formula; functional; cell volume per atom [Å3/atom]
B2 AlIr; PBE; 13.8